DFT results

Q: What does r2SCAN give for Ga₂Ni₆Nd₃ (Im3̄m, #229)?
A: The atomic volume is 16.5 A^3/atom.

Task: estimate the r2SCAN result for AlTiHf (P6₃/mmc, #194).
Answer: atomic volume 18.3 A^3/atom

Q: What does r2SCAN give for Zr2SiAs3 (P-4m2)?
A: The atomic volume is 18.6 A^3/atom.

Task: estimate the r2SCAN result for MoCr7 (R-3m).
Answer: atomic volume 13.3 A^3/atom